Calculated properties

compound & symmetry & method & elastic shear modulus [GPa] & modulus of elasticity in tension [GPa] \\
\hline
Tl2WO6 & P21/c & r²SCAN & 39 & 105 \\